Calculations on the Va_O-Hᵢ associate in ZrHfO₄ (Pc) (on the O site with 2 Hf + 2 Zr neighbours at a mean 2.19 Å, net spin 0 μB at charge -1 and 1 μB at charge -2, in a metastable form at charge -2) with HSE06 (remark: such energies were too low in their lab check) yield a Franck-Condon photoionization energy for electron release from charge -2 of 1.14 eV.